Simulation summary

Dy₂Co₂Ga (Immm)
functional: DFT-r2SCAN
formation energy from the elements: -0.35 eV atom⁻¹

Ba₂AlGe₂ (Immm)
functional: DFT-r2SCAN
formation energy from the elements: -0.54 eV atom⁻¹

Hf2FeSi2 (C2/m)
functional: DFT-r2SCAN
formation energy from the elements: -0.75 eV atom⁻¹

HfCoGa (P6̄2m)
functional: DFT-r2SCAN
formation energy from the elements: -0.51 eV atom⁻¹

CuCoO₂ delafossite
functional: DFT-r2SCAN
formation energy from the elements: -1.11 eV atom⁻¹

Tb2MgGe2 (P4/mbm)
functional: DFT-r2SCAN
formation energy from the elements: -0.89 eV atom⁻¹

Ag₂MgGeTe₄ (I4̄2m)
functional: DFT-HSE06
formation energy from the elements: -0.37 eV atom⁻¹

BaBi₂ (Cmcm)
functional: r²SCAN+rVV10
formation energy from the elements: -0.79 eV atom⁻¹

AgCdInS3 (Cc)
functional: r²SCAN+rVV10
formation energy from the elements: -0.62 eV atom⁻¹

Ag₂HgGeTe₄ (I4̄)
functional: HSE06+D3
formation energy from the elements: -0.10 eV atom⁻¹

CuC₆O₄N₆H₄ (C2/m)
functional: r²SCAN+rVV10
formation energy from the elements: 0.01 eV atom⁻¹

Rh₇B₃ (P6₃mc)
functional: revTPSS
formation energy from the elements: -0.26 eV atom⁻¹

Ca2InOsO6 (P21/c)
functional: DFT-r2SCAN
formation energy from the elements: -2.25 eV atom⁻¹

Ni₃₂B₂₃S (Pm), treated as non-magnetic
functional: DFT-r2SCAN
formation energy from the elements: -0.26 eV atom⁻¹

Bi₃NbO₇ (C222₁)
functional: r²SCAN+rVV10
formation energy from the elements: -1.89 eV atom⁻¹

Ba₃Co(CN)₃ (P6₃/m)
functional: DFT-r2SCAN
formation energy from the elements: -0.73 eV atom⁻¹